First-principles data

Task: estimate the PBEsol result for monoclinic Ca-La-Co-Ni compound CaLa$_2$CoNi (Pm).
Answer: volume per atom 25 A^3/atom

Q: What does PBEsol+DMFT give for Mn6InGaC2 (Fm-3m)?
A: The calculated band gap E$_g$ is 0.0 eV.